Computed values

PBE+U run on Na3LiNi4F12 (Pm) finished: mean atomic volume = 11 Å³ per atom
DFT-PBEsol run on cubic InPdLi₂ (F4̄3m), uniaxial strain ∥ [111]: +1.5% finished: mean atomic volume = 16 Å³ per atom
DFT (LDA) run on TiTaGe2 (Amm2) finished: mean atomic volume = 16 Å³ per atom
DFT-PBE run on NdNi5Sn (P63/mmc) finished: mean atomic volume = 15 Å³ per atom
rev-vdW-DF2 run on hexagonal TaFeS₄ (P6̄m2) finished: mean atomic volume = 18 Å³ per atom
PET-OMat-S (machine-learned potential) run on tetragonal strontium hafnate, pressure: 2.5 GPa finished: mean atomic volume = 14 Å³ per atom
MACE-MPA-0 (machine-learned potential) run on monoclinic ScGa₃In₄N₈ (Pm) finished: mean atomic volume = 14 Å³ per atom
DFT-PBE run on tetragonal Mo₂Pb₃O₇ (I4/mmm) finished: mean atomic volume = 14 Å³ per atom
PBE+D3(BJ) run on HfSTe (P3m1), -2% uniaxial strain along [11-20] finished: mean atomic volume = 25 Å³ per atom
DFT-PBE run on orthorhombic AlInCdO₄ (Imma), biaxial ε∥ = +3%, (001) plane finished: mean atomic volume = 13 Å³ per atom
vdW-DF-cx run on trigonal Ga₄TeSe₂S (P3m1) finished: mean atomic volume = 25 Å³ per atom
DFT-PBEsol run on orthorhombic HgCd₄Se₂Te₃ (Imm2), biaxial ε∥ = -0.5%, (100) plane finished: mean atomic volume = 32 Å³ per atom
DFT-PBE run on trigonal PdCo₂ (P3̄m1) finished: mean atomic volume = 13 Å³ per atom
PET-OMAD-S (machine-learned potential) run on orthorhombic CsGeClI₂ (Pmmm) finished: mean atomic volume = 36 Å³ per atom
DFT-PBE run on orthorhombic GaTlIn₂Te₄ (I222), biaxial ε∥ = -3.6%, (100) plane finished: mean atomic volume = 31 Å³ per atom
EAM (force field) run on trigonal Cu₃Ni₄Co₃ (P3m1), biaxial ε∥ = +1%, (0001) plane finished: mean atomic volume = 11 Å³ per atom